| compound | symmetry | functional | remark | total magnetic moment per atom [Bohr magnetons per atom] |
|---|---|---|---|---|
| CaInO$_{2}$ | No. 166 | r²SCAN | - | 0.00 |
| I$_{3}$Zn | No. 5 | r²SCANh | - | 0.00 |
| Al$_{15}$Mg$_{5}$O$_{3}$ | No. 123 | r²SCAN | - | 0.00 |
| Se$_{2}$Ta$_{5}$ | No. 139 | optB86b-vdW | - | 0.00 |
| In$_{8}$Pb$_{2}$Sn | No. 139 | r²SCAN | - | 0.00 |
| C$_{3}$OTi$_{4}$ | No. 166 | r²SCAN | - | 0.00 |
| Pr2Sn2O7 | Fd-3m | r²SCAN+rVV10 | 4f moments left out | 0.00 |
| delafossite CoCuO$_{2}$ | - | r²SCAN+U | - | 0.00 |
| La$_{2}$O$_{9}$Ti$_{3}$ | No. 11 | r²SCANh | - | 0.00 |
| Be$_{4}$CoSi | No. 216 | r²SCAN | - | 0.00 |
| hexagonal Si$_{5}$Y$_{3}$ | - | r²SCAN | - | 0.00 |
| AlOSc$_{3}$ | No. 221 | r²SCAN | - | 0.00 |